hydroxylated monoclinic HfO2(-111), with 2.3 terminal OH and 2.3 bridging OH per nm², surface Hf atom (bonded to 6 O, and to Cl of the adsorbate; 1.7 Å below the adsorbate-free surface's top heavy atom) beside the adsorbed product of the step O-H* + O-HfCl3* → (O)2HfCl2* + HCl (earlier: HfCl4 binds at O-H and loses Cl as HCl), coverage 0.76 per nm²
functional: PBEsol ΔSCF on r2SCAN+rVV10 geometries
remark: its lab check passed, but had no case like this; its calibration, in a metal, may not carry over; the product may have lower forms; less sure for a transition metal in a compound
Hf 4f7/2 XPS binding energy referred to the vacuum level of the surface before adsorption and calibrated to a single measured peak: 21.30 eV